monoclinic hafnium oxide, carbon-for-oxygen substitution complexed with a tin-for-hafnium substitution, on the O site with 3 Hf neighbours at a mean 2.08 Å, net spin 0 μB at charge +2 and 1 μB at charge +1, in a metastable form at charge +1
functional: r2SCAN
remark: it has rearranged away from the named sites; one charge is never the lowest (negative U); the host also self-traps holes; such barriers missed their lab check, and real ones can be far lower
classical hole capture barrier at charge +1 from the configuration coordinate diagram: 2.34 eV

zinc-blende GaAs (F-43m), As on Ga's site next to interstitial H, net spin 1 μB at charge 0 and 0 μB at charge -1
functional: DD-r2SCAN
remark: one charge is never the lowest (negative U); such barriers missed their lab check, and real ones can be far lower
height of the crossing point above the initial-state minimum in the configuration coordinate diagram, electron capture at q = 0: 0.07 eV
Marcus barrier for electron capture in charge state 0: 0.07 eV
nonradiative hole capture barrier in the Marcus approximation, charge state -1 before capture: 2.26 eV